Simulation summary

[PBEsol] La-Sc-Ga compound LaScGa2 (Fm-3m), (110) surface, 5.0-Å-thick slab: calculated band gap = 0.00 eV
[HSE06] Ag4Cu, (001) film, about 9 Å thick ({111} on the underlying cubic axes): calculated band gap = 0.00 eV
[HISS] Cs2PdTe2 (cesium palladium telluride) (Immm), (100) surface, 4.1-Å-thick slab: calculated band gap = 1.44 eV
[HSE06] Ni2Au3CuSn6 (P-31m), (11-20) surface, 3.6 Å film: calculated band gap = 0.00 eV
[r²SCAN+D3(BJ)] (001) rock-salt sodium hydride surface, 14.3-Å-thick slab: calculated band gap = 3.80 eV
[DD-r²SCANH] NaSnF2Br (P21/m): calculated band gap = 5.39 eV
[HSE06] Mn-Fe-Co compound Mn2Fe2Co (Fmmm): calculated band gap = 0.00 eV
[HSE12] (010) LiCrGe2O6 surface (C2/c), 8.5-Å-thick slab: calculated band gap = 4.15 eV
[HSE06] (100) CrB-type YGe surface, 10.6-Å-thick slab: calculated band gap = 0.00 eV [lab value: bulk YGe (Cmcm): band gap = 0 eV (metallic, no gap)]
[WC] CdSn2Te3 (I4/mmm), (100) surface, 8.8 Å film: calculated band gap = 0.28 eV
[PBEsol] Sr-Mg-Ag compound SrMgAg (P4/nmm): calculated band gap = 0.00 eV
[HISS] VMoF6 (vanadium molybdenum fluoride) (R-3), (10-10) surface, 4.5-Å-thick slab: calculated band gap = 2.99 eV
[PBEsol+DMFT] Zr-Mn-Au compound Zr3Mn2Au (P4/mmm): calculated band gap = 0.00 eV
[PBEsol] V4Co5 (I4/mmm), (100) surface, 7.6 Å film: calculated band gap = 0.00 eV
[r2SCAN] Ta-Nb-Co compound TaNb2Co9 (R-3m), (0001) surface, 18.5-Å-thick slab: calculated band gap = 0.00 eV
[HSE06] (100) beta-TiCu4 surface, 6.7-Å-thick slab: calculated band gap = 0.00 eV
[HSE06] BiGaO3 (bismuth gallium oxide) (Pmc21), (010) surface, 11.8-Å-thick slab: calculated band gap = 2.47 eV
[r2SCAN] BaCu2P4 (barium copper phosphide) (I4/mmm): calculated band gap = 0.00 eV
[HSE12+SOC] CuHg2BS4 (I-4), (100) surface, 8.2 Å film (remark: doubtful: a missing or small moment may come from starting with too little spin, or none): calculated band gap = 0.00 eV
[HISS] dinickel silicide (Ni2Si), slab model of the (100) surface, about 8 Å thick, with platinum in place of the outermost nickel: calculated band gap = 0.00 eV
[HSE06] Mg2Rh3In (P4/mmm), (110) surface, 8.9 Å film: calculated band gap = 0.00 eV
[LDA] Mg-Zr-Sn compound MgZrSn, slab model of the (001) surface, around 8 Å in thickness, indices relative to the ordered structure's axes, outermost Sn exchanged for Si: calculated band gap = 0.00 eV
[HSEsol] V2MoTe6 (vanadium molybdenum telluride) (C2/m): calculated band gap = 0.00 eV
[r2SCAN] In2HfSiO7 (Cm): calculated band gap = 3.36 eV